First-principles data

| Formula | Space group | Method | Splitting between the top valence band and the next same-spin band [eV] |
|---|---|---|---|
| RuKCl4 | P-1 | r²SCAN+rVV10 | 0.01 |